DFT results

We ran LDA on CsKHCl (P4mm) and found that its hole effective mass m_h* harmonically averaged over directions is 1.043 m₀.
We ran GGA-PBE on In2GaAlO6 (P-6m2) and found that its hole effective mass m_h* harmonically averaged over directions is 1.775 m₀.
When SiCO4 (Cmmm) is calculated with r2SCAN+rVV10, the hole effective mass m_h* harmonically averaged over directions is 1.667 m₀.
We ran GGA-PBEsol on Al5P4As (I-4) (biaxially strained by -1% in the (001) plane) and found that its hole effective mass m_h* harmonically averaged over directions is 0.329 m₀, its total energy per atom referenced to zero strain is 1.668 meV/atom and its mean in-plane normal stress in the tension-positive convention is -1.256 GPa.
We ran LDA on NaBiO2 (R-3m) and found that its hole effective mass m_h* harmonically averaged over directions is 2.494 m₀.
We ran mBJ on Ge2Zr3O10 (R-3m) (P = 2 GPa) and found that its hole effective mass m_h* harmonically averaged over directions is 1.134 m₀.
When Mg4AsF5 (P31m) is calculated with GGA-PBEsol (remark: doubtful: the cell's symmetry or starting geometry may have kept it from a lower structure), the hole effective mass m_h* harmonically averaged over directions is 1.318 m₀.
We ran GGA-PBE on Al4P3As (Amm2) and found that its hole effective mass m_h* harmonically averaged over directions is 0.315 m₀.
We ran GGA-PBE on orthorhombic tritantalum pentanitride (biaxially strained by +1.6% in the (001) plane) (remark: doubtful) and found that its hole effective mass m_h* harmonically averaged over directions is 0.484 m₀ and its total energy per atom referenced to zero strain is 9.718 meV/atom.
We ran optB86b-vdW on GeSi7 (Amm2) (biaxially strained by -0.5% in the (100) plane) and found that its hole effective mass m_h* harmonically averaged over directions is 0.213 m₀.
When MgSiP2 (magnesium silicon diphosphide) (Pna2_1) is calculated with GGA-PBE, the hole effective mass m_h* harmonically averaged over directions is 0.453 m₀.
We ran GLLB-SC on Sn3N4 (tritin tetranitride) (P31c) (remark: doubtful) and found that its hole effective mass m_h* harmonically averaged over directions is 1.890 m₀.
When CdGe2Cl6 (P-3m1) is calculated with rev-vdW-DF2 (remark: doubtful), the hole effective mass m_h* harmonically averaged over directions is 2.333 m₀.
We ran r²SCAN on YSc2N3 (C2/m) and found that its hole effective mass m_h* harmonically averaged over directions is 0.365 m₀.
We ran PBE+D3(BJ) on CsK3Cl4 (R-3m) (-2.4% uniaxial strain along [11-20], other dimensions held) and found that its hole effective mass m_h* harmonically averaged over directions is 1.800 m₀.
When monoclinic NiP2 (C2/c) (+1.6% biaxial strain in the (100) plane) is calculated with GGA-PBEsol (remark: doubtful: the gap is so narrow that the bands may be inverted), the hole effective mass m_h* harmonically averaged over directions is 0.187 m₀.